H_fcc/Ru(0001) at θ_H = 1, Cl atom (bonded to Si; one of 2 alike) of intact adsorbed SiCl2, adsorption density 0.99 nm⁻² by PBEsol ΔSCF on r2SCAN+rVV10 geometries (remark: not checked against measurements; a bond of the surface opens) => Cl 2p3/2 BE shift (after adding the work function of the surface without adsorbates, reference: Cl attached to Si in SiCl2 vapor) -2.25 eV
α-cristobalite SiO2(101) with 4.9 single silanols per nm², Cl atom (in Cl3HOV; bonded to V; one of 2 alike) of the adsorbed product of the step O-H* + VOCl3 → O-VCl3(OH)*, coverage 0.61 per nm² by HSE06 ΔSCF on r2SCAN+rVV10 geometries (remark: not checked against measurements; the product may have lower forms) => Cl 2p3/2 binding energy shift relative to Cl bonded to V in gas-phase VOCl3 -1.64 eV
p(2×2)-O/Ir(111) (0.25 ML, fcc hollow), Cl atom (bonded to Si, and to Ir of the surface) of intact adsorbed SiH3Cl, adsorption density 0.98 nm⁻² by RPBE ΔSCF on r2SCAN+rVV10 geometries (remark: not checked against measurements; at best metastable, as a reacted form is lower) => Cl 2p3/2 BE shift (after adding the work function of the surface without adsorbates, reference: Cl attached to Si in SiH3Cl vapor) -1.10 eV
hydroxyl-terminated alpha-Al2O3(0001) with 5.1 terminal and 5.1 bridging OH groups per square nanometer, Cl atom (no bond to the surface; accepting 3 H bonds from O) of reacted HCl (split into Cl (with no bond to the surface) and H (on O)), adsorption density 0.73 nm⁻² by r2SCAN ΔSCF on r2SCAN+rVV10 geometries (remark: not checked against measurements; other products may be lower) => Cl 2p3/2 binding energy shift relative to Cl bonded to H in gas-phase HCl -3.01 eV, initial-state component of the Cl 2p3/2 binding energy shift with respect to Cl bound to H in gaseous HCl -0.97 eV, final-state effect on the Cl 2p3/2 core-electron binding energy shift from Cl bonded to H in gaseous HCl -2.04 eV